With r2SCAN meta-GGA, we obtain for Al2Au2U in P4/nmm, #129 a density of 11.42 g/cm^3, an energy of cohesion of 4.43 eV/atom and a total DOS at the Fermi energy of 0.76 per eV per atom.

With r²SCAN+rVV10, we obtain for Fe2Na2Se3S in C2, #5 a density of 3.55 g/cm^3, a ΔE vs. competing phases of 30 meV/atom and an energy of cohesion of 3.68 eV/atom.

Calculations on Ni6P in Pmmn, #59 with GGA-PBE yield a density of 8.09 g/cm^3, a ΔE vs. competing phases of 131 meV/atom, an energy of cohesion of 4.70 eV/atom and a total DOS at the Fermi energy of 0.97 per eV per atom.

With r2SCAN meta-GGA, we obtain for Al4Fe16Nb6Si3 in I4/mmm, #139 a density of 7.08 g/cm^3, a ΔE vs. competing phases of 138 meV/atom, an energy of cohesion of 5.07 eV/atom and a total DOS at the Fermi energy of 0.70 per eV per atom.

In experiments on MnO (manganosite, Fm-3m), the density is 5.364 g/cm³ (printed as specific gravity). With r²SCAN+U, we obtain for MnO in R-3m a density of 5.36 g/cm^3 and a ΔE vs. competing phases of 38 meV/atom.

In the lab, BiRbF4 (Fm-3m) shows a density of 6.3 g/cm³. Calculations on BiRbF4 in I41/amd, #141 with r2SCAN meta-GGA yield a density of 5.92 g/cm^3, a ΔE vs. competing phases of 53 meV/atom and an energy of cohesion of 3.81 eV/atom.

In the lab, RhKCs2F6 (Fm-3m) shows a density of 4.59 g/cm³ (elpasolite, powder). With r2SCAN meta-GGA, we obtain for RhKCs2F6 in Fm-3m, #225 a density of 4.66 g/cm^3, a ΔE vs. competing phases of -62 meV/atom and an energy of cohesion of 3.96 eV/atom.

With r2SCAN meta-GGA, we obtain for LiBrF4 in P42/m a density of 2.97 g/cm^3, a ΔE vs. competing phases of 33 meV/atom and an energy of cohesion of 2.73 eV/atom.

Calculations on TaNiBa2O6 in R-3m, #166 with r²SCAN+U yield a density of 7.26 g/cm^3 and a ΔE vs. competing phases of 31 meV/atom.

With r2SCAN meta-GGA, we obtain for CuCaBa in P21/m, #11 a density of 3.52 g/cm^3, an energy of cohesion of 2.70 eV/atom and a total DOS at the Fermi energy of 0.95 per eV per atom.

With r2SCAN meta-GGA, we obtain for scheelite-type TcNaO4 in I41/a, #88 a density of 3.74 g/cm^3, a ΔE vs. competing phases of -143 meV/atom and an energy of cohesion of 4.89 eV/atom.

When AlNaK2As2 (Ibam) is measured, the density is 2.85 g/cm³ (orthorhombic, X-ray density). Calculations on AlNaK2As2 in Ibam, #72 with r2SCAN meta-GGA yield a density of 2.84 g/cm^3, a ΔE vs. competing phases of -62 meV/atom and an energy of cohesion of 2.75 eV/atom.